a mean-field microkinetic model on r2SCAN+rVV10//rev-vdW-DF2 (worse than guessing on published processes) gives thermal ALD of Mo on Mo(110) from Mo(CO)6, then N2H4 (doses: 10 Pa for 2 s then 100 Pa for 10 s, with 5 s purges) (remark: this model missed its lab check; the model has no sink for the precursor's carbon, so any that stays limits growth; saturation is unsure, as dense layers rebuild the surface; unlimited, CVD-like growth from an endless supply of gas, with solid C favoured) a net Mo growth per cycle (200 °C) of 4.4 atoms/nm².